La5Cu4As4O4Cl2 [I4/mmm] by r²SCAN => cell volume per atom 18.6 Å³ per atom
Zn3Cr3O8 [R-3m] by r2SCAN+U => μ_Cr 2.28 μB